the study of doping limits (r²SCAN+rVV10, against HSE06's band edges) predicts that Ga2BaGeS6 (P1) has an n-type Fermi-level pinning position below the conduction band edge of 1.43 eV, a lowest Fermi level attainable by p-type doping, referenced to the VBM of 1.15 eV and a higher of the two doping limits, each measured into the gap from its band edge of 1.43 eV.
the study of doping limits (r²SCAN, against HSE06's band edges) gives ordered CuIn0.5Ga0.5Te2 (I-4) an n-type Fermi-level pinning position below the conduction band edge of 0.43 eV, a lowest Fermi level attainable by p-type doping, referenced to the VBM of -0.29 eV and a lower of the two doping limits, each measured into the gap from its band edge of -0.29 eV.
the study of doping limits (r²SCAN+rVV10, against HSE06's band edges) gives 2H-MoS2 (P63/mmc) an n-type Fermi-level pinning position below the conduction band edge of -1.05 eV, a lowest Fermi level attainable by p-type doping, referenced to the VBM of -1.69 eV and a lower of the two doping limits, each measured into the gap from its band edge of -1.69 eV.
the study of doping limits (r²SCAN, against HSE06's band edges) predicts that BaAs2O6 (C2/c) has an n-type Fermi-level pinning position below the conduction band edge of 0.84 eV and a lowest Fermi level attainable by p-type doping, referenced to the VBM of 1.33 eV.